[GGA-PBEsol] perovskite BaTiO3:Sn (1 Sn_Ti per 8 f.u.), under stress-free conditions (remark: not checked against measurements): formation energy relative to 0.875 perovskite BaTiO3 + 0.125 perovskite BaSnO3 = -6.6 meV per formula unit